Simulation summary

Isopropanol adsorbed on amorphous SiO2 surface with an OH density of 4.1 nm⁻² (1.45 nm² cell) was studied in ωB97M-V//r2SCAN+rVV10 (remark: not checked against measurements; one patch of a glass that a learned potential made; the slab has a lower form), where its molecular E_ads, negative for exothermic adsorption equals -1.06 eV.
Within r2SCAN+rVV10, (cyclopentadienyl)trimethoxohafnium adsorbed on clean W(110) surface (1.13 nm² cell) is found to have a molecular E_ads, negative for exothermic adsorption of -3.86 eV.